Simulation summary

formula; space group; functional; result
RbBeScSe3; #11; DFT-r2SCAN; r2SCAN band gap without spin-orbit coupling 1.96 eV
LiBiPd2O4; P4/nmm; DFT-r2SCAN; conduction-band effective mass 0.48 m_0